According to DFT (PBEsol), the band of the bend of OH bonded to Hf (one mode per cell) at the reacting site before the step OH* + aniline → NHPh* + H2O on hydroxylated monoclinic HfO₂(-111) with terminal and bridging OH densities of 2.3 and 2.3 nm⁻² respectively (lateral cell size 1.3 nm²) (remark: such values missed their lab check in r2SCAN+rVV10) has a harmonic wavenumber of 685 cm⁻¹. At the r2SCAN meta-GGA level, the carbon-magnesium pair (CSi–MgSi) in α-quartz silica (P3₂21) (charge -1, C1 symmetry, local vibrational mode: the highest of 2, mainly a stretch of O-C) (remark: its lab check passed, but had no case like this) shows a harmonic wavenumber of 1732 cm⁻¹, a harmonic frequency with ¹³C substituted for ¹²C at the defect C atom of 1688 cm⁻¹ and a harmonic vibrational frequency with ¹⁸O substituted for ¹⁶O at an O site 1.22 Å from the defect C atom of 1701 cm⁻¹. At the RPBE at r2SCAN's lattice level, the fluorine-oxygen pair (Fᵢ–Oᵢ) in 4H-silicon carbide (P6₃mc) (4H polytype, charge -1, Cs symmetry, local vibrational mode: the only one, an asymmetric C-O-Si stretch) shows a harmonic wavenumber of 1141 cm⁻¹. At the RPBE at r2SCAN's lattice level, a nitrogen-vacancy complex (NSi–VSi) in diamond cubic silicon (charge 0, Cs symmetry, local vibrational mode: the highest of 2) shows a harmonic vibrational frequency (64-site supercell, single k-point) of 652 cm⁻¹. According to r2SCAN+rVV10, the band of the antisymmetric N-H stretch of hydrogen-bonded NH2 bonded to Si (one mode per cell) at the reacting site after the step N-H* + MoCl5 → N-MoCl4* + HCl on β-Si₃N₄(0001) (NH₂: 6.0 nm⁻², NH: 6.0 nm⁻²) (lateral cell size 1.5 nm²) (remark: such values missed their lab check in r2SCAN+rVV10; the product may have lower forms) has a harmonic wavenumber of 3558 cm⁻¹ and a harmonic freq. (deuterated, H → D) of 2620 cm⁻¹. According to r2SCAN meta-GGA, the nitrogen-vacancy pair (NO–VAl) in sapphire (alumina) (charge +4, C1 symmetry, local vibrational mode: the 3rd highest of 3, mainly a stretch of O-N) (remark: its lab check passed, but had no case like this) has a harmonic wavenumber of 951 cm⁻¹ and a harmonic wavenumber after ¹⁴N → ¹⁵N isotopic substitution at the defect N atom of 946 cm⁻¹.